Crystal, Space group, Method, E_form [eV atom⁻¹], measured
tetragonal MgHgCd2S4, No. 121, r²SCAN, -0.87, -
orthorhombic Sr2Mn2O5, No. 55, HSE06, -2.41, -
monoclinic BaRh2Si9, No. 15, r²SCAN, -0.39, -
hexagonal Al5C3N, No. 186, r²SCAN, -0.48, -
monoclinic Mg6Se5S, No. 12, r2SCAN+rVV10, -1.50, -
cubic Li2AuBi, No. 216, r2SCAN+rVV10, -0.45, -
monoclinic ThAsN, No. 11, r²SCAN, -1.51, -
orthorhombic AgSbS, No. 62, HSE06, -0.16, -
HfGeO4, I41/a, r2SCAN+rVV10, -2.90, -
Ti2GeSi, P21/m, r²SCAN, -0.71, -
orthorhombic CdAsP, No. 24, r²SCAN, -0.15, -
Sb2O5, C2/c, r²SCAN, -1.42, formation enthalpy = -229.6 kcal/mol (calorimetry)